Computed values

| compound | symmetry | case | theory | result |
|---|---|---|---|---|
| Ca3N3Os | Cmcm | - | r2SCAN | density 5.35 g/cm³; energy above competing phases -72 meV/atom; cohesive energy 4.98 eV/atom; states at Fermi level 0.24 per eV per atom |
| AsSbSn | P4/nmm | - | r²SCAN+rVV10 | density 6.86 g/cm³; energy above competing phases 73 meV/atom; cohesive energy 3.10 eV/atom; states at Fermi level 0.35 per eV per atom |
| Cu7O8 | Immm | - | r2SCAN | density 5.21 g/cm³; energy above competing phases 63 meV/atom; cohesive energy 3.99 eV/atom; states at Fermi level 0.30 per eV per atom |
| Fe2Si3 | P-4c2 | - | r2SCAN | density 5.56 g/cm³; cohesive energy 4.84 eV/atom |
| Cr2Mn2Ni2O9 | P-3c1 | - | r²SCAN+U | density 5.53 g/cm³; energy above competing phases 35 meV/atom |
| CdCs2GeS4 | Pca21 | - | r²SCAN+rVV10 | density 4.06 g/cm³; energy above competing phases 31 meV/atom; cohesive energy 3.44 eV/atom |
| ordered InSe0.25S0.75 | Cc | - | r²SCAN+rVV10 | density 5.27 g/cm³; energy above competing phases 17 meV/atom; cohesive energy 3.48 eV/atom |
| Al6N5 | P3m1 | - | r2SCAN | density 3.16 g/cm³; energy above competing phases 120 meV/atom; cohesive energy 5.50 eV/atom; states at Fermi level 0.04 per eV per atom |
| Tl2Pb2Cu2GeSiO8 | P-1 | - | r²SCAN+U | density 6.88 g/cm³; energy above competing phases 47 meV/atom |
| C2MoSc | P63/mmc | - | r2SCAN | density 6.18 g/cm³; energy above competing phases 6 meV/atom; cohesive energy 6.68 eV/atom; states at Fermi level 0.69 per eV per atom |
| Zn2NI | Pbca | - | r²SCAN+rVV10 | density 5.80 g/cm³; energy above competing phases 13 meV/atom; cohesive energy 2.75 eV/atom |
| BaBe2P2 | I4/mmm | - | r2SCAN | density 3.98 g/cm³; cohesive energy 4.14 eV/atom |
| In7KS14Tl6 | R-3 | - | r2SCAN | density 6.17 g/cm³; energy above competing phases 5 meV/atom; cohesive energy 3.32 eV/atom |
| HMoS | R3m | - | r2SCAN | density 4.86 g/cm³; energy above competing phases 340 meV/atom; cohesive energy 3.79 eV/atom; states at Fermi level 0.45 per eV per atom |
| AlCr2Ga2La3O12 | I41/acd | - | r2SCAN | density 5.82 g/cm³; energy above competing phases 32 meV/atom; cohesive energy 6.09 eV/atom |
| COs2Sc | Immm | - | rev-vdW-DF2 | density 12.65 g/cm³; states at Fermi level 0.593 per eV per atom |
| AsBiO3 | P21/c | - | r²SCAN+D4 | density 6.80 g/cm³ |
| MgSb | Pbca | - | r²SCAN+rVV10 | density 4.29 g/cm³; energy above competing phases 44 meV/atom; cohesive energy 2.67 eV/atom |
| AcBaC4CoNi | P41 | - | r²SCAN+rVV10 | density 7.41 g/cm³; cohesive energy 5.98 eV/atom |
| Bi3F9O6Y4 | Pc | no spin | r2SCAN | density 6.79 g/cm³; cohesive energy 5.49 eV/atom |
| Ce2CdN2Se2 | P42/nmc | - | r2SCAN | density 6.57 g/cm³; energy above competing phases 18 meV/atom; cohesive energy 4.94 eV/atom |
| MgMnTeO6 | P312 | - | r²SCAN+U | density 5.18 g/cm³; energy above competing phases -17 meV/atom |
| CaPSY | R3m | - | r²SCAN+rVV10 | density 3.45 g/cm³; cohesive energy 5.39 eV/atom |
| TlSmW2O8 | C2/c | - | r²SCAN+rVV10 | density 8.71 g/cm³; energy above competing phases -37 meV/atom |